Calculations on Cd2Mg6S5Te3 (space group P3m1) with HSE06 hybrid DFT yield a calculated bandgap energy of 1.37 eV.